| compound | case | theory | remark | result |
|---|---|---|---|---|
| reaction Ru(Me-amd)2(CO)* → Ru(Me-amd)(CO)* + Me-amd* on Ru(10-15) | Me-amd: N,N'-dimethylacetamidinate | RPBE//rev-vdW-DF2 | this method puts whole depositions too far uphill | reaction energy at infinite separation of the adsorbed species -1.09 eV |
| Mo(110) (clean surface) | reaction MoO2Cl2 → MoO2Cl* + Cl* at a full inhibitor layer of C6H6 (bound by C6H6 → C6H5* + ½ H2; 2.6 per nm²), less one molecule per cell,, 1.54 nm² cell | rev-vdW-DF2//r2SCAN+rVV10 | not checked against measurements | ΔE_rxn (separated reactants → adsorbed products) -4.94 eV |